Simulation summary

| crystal | symmetry | case | functional | result | experiment |
|---|---|---|---|---|---|
| monoclinic Pd<sub>2</sub>NiPtGe<sub>4</sub> | Pm | 2 + 2 superlattice | WC | D(E) averaged from about 0.4 eV below to about 0.4 eV above E<sub>F</sub> 0.285 states/eV per atom | - |
| trigonal MoAlN<sub>2</sub> | P3m1 | - | r2SCAN meta-GGA | D(E) averaged from about 0.4 eV below to about 0.4 eV above E<sub>F</sub> 0.607 states/eV per atom | - |
| hexagonal ordered Hf<sub>0.5</sub>Zr<sub>0.5</sub>N | P-6m2 | - | optB88-vdW | D(E) averaged from about 0.4 eV below to about 0.4 eV above E<sub>F</sub> 0.251 states/eV per atom | - |
| platinum (Pt) | - | - | DFT-LDA | D(E) averaged from about 0.4 eV below to about 0.4 eV above E<sub>F</sub> 1.498 states/eV per atom; direction-averaged ω<sub>p</sub> 8.902 eV; directionally averaged resistivity–mean free path product 3.441 10⁻¹⁶ Ω m² | plasma energy 5.15 eV (fcc, optical) |
| MnAlSi | P4/nmm | - | DFT (PBEsol) | D(E) averaged from about 0.4 eV below to about 0.4 eV above E<sub>F</sub> 0.541 states/eV per atom; degree of spin polarisation around E<sub>F</sub> -43.67 %; largest single-site spin moment (m<sub>max</sub>) 1.594 μB | - |
| orthorhombic Hf<sub>3</sub>Ta<sub>3</sub>Ti<sub>2</sub> | Pmmm | 1 + 1 superlattice | rSCAN | D(E) averaged from about 0.4 eV below to about 0.4 eV above E<sub>F</sub> 1.486 states/eV per atom; degree of spin polarisation around E<sub>F</sub> 5.05 %; largest single-site spin moment (m<sub>max</sub>) 1.035 μB | - |
| trigonal CoNiTe<sub>4</sub> | P-3m1 | 1 + 1 superlattice | DFT (PBEsol) | D(E) averaged from about 0.4 eV below to about 0.4 eV above E<sub>F</sub> 0.537 states/eV per atom | - |
| copper (Cu) | - | - | DFT (PBE) | D(E) averaged from about 0.4 eV below to about 0.4 eV above E<sub>F</sub> 0.303 states/eV per atom; direction-averaged ω<sub>p</sub> 8.931 eV; directionally averaged resistivity–mean free path product 6.771 10⁻¹⁶ Ω m² | plasma energy 9.3 eV (bulk, Drude parameter) |